{"compound": "Al₃GaO₄", "space_group": "P1", "system": "under uniaxial strain of +1.2% in the [001] direction", "method": "PET-MAD-S 1.6 (machine-learned potential)", "volume [Å³ per atom]": 14.8}
{"compound": "ScCu₃", "space_group": "P6₃/mmc", "method": "AM05", "volume [Å³ per atom]": 13.9}
{"compound": "BaCaF₂", "space_group": "R-3m", "method": "SOGGA", "lowest optical phonon at the zone centre (negative if imaginary) [cm⁻¹]": 106.0}
{"compound": "Mg₃Cd₃Zn₂O₈", "space_group": "P4mm", "method": "GGA-PBEsol", "remark": "doubtful: the gap is so narrow that the bands may be crossed or inverted", "calculated band gap [eV]": 0.14}
{"compound": "Cd2Mg2SeS3", "space_group": "C2", "method": "PET-MAD-S 1.6 (machine-learned potential)", "lowest optical phonon at the zone centre (negative if imaginary) [cm⁻¹]": 64.11}
{"compound": "BaAlZn2", "space_group": "Fm-3m", "method": "GGA-PBEsol", "formation energy [eV per atom]": -0.05}
{"compound": "BaCa₃Se₄", "space_group": "Pm-3m", "method": "OFR2", "hole mass (harmonic mean over directions) [m_e]": 0.445}
{"compound": "Cu₉Sn₂Rh", "space_group": "Immm", "method": "r2SCAN meta-GGA", "volume [Å³ per atom]": 13.4}